Si in #227, primary knock-on silicon atom, 4-fold coordinated by Si, 144 atoms in the cell, 0 K, knock-on direction ≈3° from [110] and 37° from an outward bond vector, Si atom 3.8 Å ahead and 0.2 Å off that line, one run with recoil energy 14.3 eV by PBEsol on r2SCAN geometries (remark: not checked against measurements) → maximum potential energy along the trajectory relative to the perfect crystal 10.42 eV